{"formula": "ordered PbZr0.5Ti0.5O3", "sg": "R3m, rhombohedral", "case": "Mn substituting for Ti", "xc": "DD-RSH-CAM", "remark": "this charge state isn't settled", "minimum Mn–O interatomic distance in charge state -2 [Å]": 2.08, "magnitude of the Mn displacement from its lattice site for defect charge -2 [Å]": 0.04, "minimum Mn–O interatomic distance in charge state -3 [Å]": 2.08, "magnitude of the Mn displacement from its lattice site for defect charge -3 [Å]": 0.02}
{"formula": "tungsten trioxide", "sg": "P2_1/c, monoclinic", "case": "Mn substituting for W", "xc": "r2SCAN meta-GGA", "remark": "this charge state isn't settled", "minimum Mn–O interatomic distance in charge state +1 [Å]": 1.78, "magnitude of the Mn displacement from its lattice site for defect charge +1 [Å]": 0.53}